Calculated properties

Calculations on a $\mathrm{Li_{Si}}$ center in 4H-silicon carbide in P6$_3$mc (4H, Si(k) site, neutral charge state, 3 unpaired electrons, direction-averaged) with r2SCAN + T-matrix and Boltzmann transport (remark: this method missed its lab check; leaves out scattering by the defect's spin or reorientation; the change in the bonds probably reaches beyond the atoms calculated) yield a number density of defects degrading the 300 K lattice thermal conductivity by 10% of 4.8e+18 per cm³ and a number density of defects degrading the 300 K lattice thermal conductivity by 50% of 7.2e+19 per cm³.

Calculations on Ge on B's site in zinc-blende BP in F-43m (charge +1, no free-carrier scattering) with HSE06 (partly with r2SCAN force constants) + T-matrix and Boltzmann transport (remark: the same calculation in r2SCAN missed its lab check on dopants that give free carriers; from a small supercell, whose images affect the defect strongly) yield a number density of defects degrading the 300 K lattice thermal conductivity by 10% of 1.4e+18 per cm³ and a number density of defects degrading the 300 K lattice thermal conductivity by 50% of 3.5e+19 per cm³.

With HSE06 (partly with r2SCAN force constants) + T-matrix and Boltzmann transport, we obtain for Se on C's site in C in Fd-3m (charge +2, no free-carrier scattering) (remark: the same calculation in r2SCAN missed its lab check on dopants that give free carriers; from a small supercell, whose images affect the defect strongly) a number density of defects degrading the 300 K lattice thermal conductivity by 10% of 1.2e+18 per cm³ and a number density of defects degrading the 300 K lattice thermal conductivity by 50% of 2.1e+19 per cm³.

With PBEsol (partly with r2SCAN force constants) + T-matrix and Boltzmann transport, we obtain for a $\mathrm{Si_{i}}$ center in zinc-blende gallium arsenide (q = +2, without phonon-carrier scattering) (remark: the same calculation in r2SCAN missed its lab check on dopants that give free carriers; the defect's scattering is probably a little low; from a small supercell, whose images affect the defect strongly) a number density of defects degrading the 300 K lattice thermal conductivity by 10% of 1.6e+19 per cm³ and a number density of defects degrading the 300 K lattice thermal conductivity by 50% of 3e+20 per cm³.

Calculations on a $\mathrm{Ta_{Al}}$ center in cubic aluminum phosphide (charge-neutral, N↑ − N↓ = 2) with r2SCAN + T-matrix and Boltzmann transport (remark: this method missed its lab check; leaves out scattering by the defect's spin or reorientation) yield a number density of defects degrading the 300 K lattice thermal conductivity by 10% of 1.5e+18 per cm³ and a number density of defects degrading the 300 K lattice thermal conductivity by 50% of 4.6e+19 per cm³.

With HSE06 (partly with r2SCAN force constants) + T-matrix and Boltzmann transport, we obtain for a $\mathrm{Pb_{Al}}$ center in w-aluminum nitride (-1 charge state, excluding phonon scattering by free carriers, isotropic average) (remark: the same calculation in r2SCAN missed its lab check on dopants that give free carriers; the defect's scattering is probably a little low) a number density of defects degrading the 300 K lattice thermal conductivity by 10% of 1.2e+18 per cm³ and a number density of defects degrading the 300 K lattice thermal conductivity by 50% of 2.7e+19 per cm³.

With r2SCAN + T-matrix and Boltzmann transport, we obtain for H on N's site in beta-Si3N4 in P63/m (2c (on the threefold axis) N site, neutral, H relaxed off the site, averaged over directions) (remark: this method missed its lab check; this method makes the pure crystal's conductivity far too high; a defect's relative effect may be much too large; rough, as an atom is too loosely held to be harmonic) a number density of defects degrading the 300 K lattice thermal conductivity by 10% of 3.9e+18 per cm³ and a number density of defects degrading the 300 K lattice thermal conductivity by 50% of 5e+19 per cm³.

With HSE06 (partly with r2SCAN force constants) + T-matrix and Boltzmann transport, we obtain for a $\mathrm{Hf_{Zn}}$ center in zincite (zinc oxide) (+2 charge state, excluding phonon scattering by free carriers, isotropic average) (remark: the same calculation in r2SCAN missed its lab check on dopants that give free carriers; the defect's scattering is probably a little low; the change in the bonds probably reaches beyond the atoms calculated) a number density of defects degrading the 300 K lattice thermal conductivity by 10% of 6.1e+18 per cm³ and a number density of defects degrading the 300 K lattice thermal conductivity by 50% of 1.1e+20 per cm³.